| crystal | symmetry | case | functional | frontier-band DMFT gap in the paramagnetic phase [eV] | long-lived μ_loc (DMFT, frontier bands) [Bohr magnetons] | instantaneous on-site magnetic moment along a single axis from dynamical mean-field theory applied to the frontier bands [Bohr magnetons] | observed |
|---|---|---|---|---|---|---|---|
| LaVO3 | Pnma | kelvin: 600 | PBEsol+DMFT on the frontier bands at 600 K, paramagnetic | 0.90 | 2 | 1.98 | LaVO3 (Pnma): optical gap 1.0 eV (indirect absorption edge, approximate) |